Computed values

Task: estimate the r2SCAN meta-GGA result for Ge$_{6}$SiC (space group P3m1, no. 156) (-1.5% biaxial strain in the (0001) plane).
Answer: density of states within about 0.2 eV of the Fermi energy 0.066 states/eV per atom, strain energy E$_{s}$ 5.751 meV/atom and mean biaxial stress (tension positive) -3.188 GPa